DFT results

Pb5SnZnSe7 in R3m, +2% uniaxial strain along [0001], other dimensions held / PBEsol / E(ε) − E(0): 2.359 meV/atom / stress along the uniaxial loading direction (positive for tension): 1.388 GPa
MnFe4Al3 in P4/mmm, +1% uniaxial strain along [001] / PBEsol (remark: doubtful: the run may have ended in a false, metastable or unconverged electronic or spin state) / D(E) averaged from about 0.2 eV below to about 0.2 eV above EF: 1.108 states/eV per atom / spin polarization near the Fermi level: 18.15 % / E_MCA (positive: easy axis, negative: easy plane): 0.007 meV/atom / uniaxial magnetocrystalline anisotropy constant Ku (positive for easy axis): 0.093 MJ/m³ / orbital magnetic moment of the most magnetic element: 0.016 μB
tetragonal RhCo3Ag3Pt in P-4m2 / PBEsol / D(E) averaged from about 0.2 eV below to about 0.2 eV above EF: 1.155 states/eV per atom / spin polarization near the Fermi level: -66.30 % / largest atomic spin magnetic moment: 1.927 μB
orthorhombic PbSn2HgSe4 in Cmmm / PET-MAD-S 1.6 (machine-learned potential) / formation energy per atom: -0.4 eV per atom